formula  case  method  remark  isotropic ⁶⁷Zn hyperfine coupling constant [MHz]  principal ⁶⁷Zn HFCC (smallest in magnitude) [MHz]  principal ⁶⁷Zn HFCC (middle in magnitude) [MHz]  largest-magnitude ⁶⁷Zn A-tensor principal component [MHz]
underdense amorphous InGaZnO4 of density 5.53 g/cm³  Zn atom (neighbours O at 1.85, 1.85 and 2.11 Å; H at 1.82 Å; nearest metal Zn at 2.92 Å; 1.82 Å from the defect) at interstitial H (charge 0; as H on metal; nearest metals Zn at 1.8 Å, Zn at 1.8 Å, Zn at 2.8 Å, Ga at 3.1 Å and Ga at 3.1 Å)  r2SCAN  a learned potential made the glass; the structure isn't a minimum in HSE06; the isotropic part lacks core polarization; this form is never the stable one in HSE06  -32.2  -16.2  -33.4  -47.0